{"formula": "PbBi2Te4", "case": "2D form, two monolayers stacked with a 180° twist, tellurium above deeper-lying tellurium", "xc": "LDA", "remark": "doubtful", "ionisation energy [eV]": 5.27}
{"formula": "CdMnO2", "sg": "#156", "xc": "optB88-vdW", "remark": "not the ground state; doubtful: it includes the strain energy of another functional's geometry", "formation energy [eV/atom]": -1.42}
{"formula": "ScSbSe2Te", "case": "2D form, bilayer, parallel stacking, Te above subsurface Se", "xc": "PET-MAD-S 1.6+D3(BJ) (machine-learned potential)", "interlayer binding energy Eb of the two sheets [J/m²]": 0.442}
{"formula": "TiTaWVC2", "sg": "Pm", "case": "1 + 1 superlattice", "xc": "PBEsol", "calculated energy band gap [eV]": 0.00}
{"formula": "Ti2WMoSi4", "sg": "Pmm2", "xc": "PBEsol", "formation energy [eV/atom]": -0.42}
{"formula": "HfZrCl8", "sg": "#3", "case": "superlattice, 1/1 stacking", "xc": "r2SCAN+D3(BJ)", "average bond length from Zr to its 6 closest atoms [Å]": 2.498, "average bond length from Hf to its 6 closest atoms [Å]": 2.468}
{"formula": "In2AlGaAs2Bi2", "sg": "Pmm2", "case": "2 + 2 superlattice", "xc": "PBEsol", "average bond length from Ga to its 4 closest atoms [Å]": 2.626}
{"formula": "Li2GaSb", "sg": "#225", "xc": "HSE06", "calculated energy band gap [eV]": 0.18}
{"formula": "tungsten(IV) sulfide", "case": "2D form, two monolayers stacked with a 180° twist, sulfur over hollow sites", "xc": "HSE06", "calculated minimum direct band gap [eV]": 2.370}
{"formula": "Zr3CN", "sg": "#155", "xc": "MACE-MPA-0 (machine-learned potential)", "atomic volume [Å³ per atom]": 15.1}
{"formula": "Ti2PdPtGeSi", "sg": "Pmm2", "case": "1 + 1 superlattice", "xc": "PBE", "remark": "doubtful", "average electron effective mass [m₀]": 0.68}
{"formula": "yttrium orthotantalate", "sg": "#119", "xc": "PBEsol", "calculated energy band gap [eV]": 2.53, "experiment": "YTaO4 (phase not stated): optical gap = 5.1 eV (absorbance spectrum)"}